When RuZn3 (Pmmm) is calculated with DFT-PBEsol, the density of electronic states g(E) within roughly 0.2 eV on either side of the Fermi level is 0.708 states/eV per atom, the mean Fermi speed is 3.990 10⁵ m/s, the isotropic shear modulus μ (Hill approximation) is 27.68 GPa, the aggregate Young's modulus Y (VRH) is 78.07 GPa, the free-carrier plasma energy averaged over all directions is 5.660 eV and the (ρλ)_avg over directions is 8.406 10⁻¹⁶ Ω m².
When Ge2LaMgRh (I-4m2) is calculated with r2SCAN+SOC, the density of electronic states g(E) within roughly 0.2 eV on either side of the Fermi level is 0.399 states/eV per atom.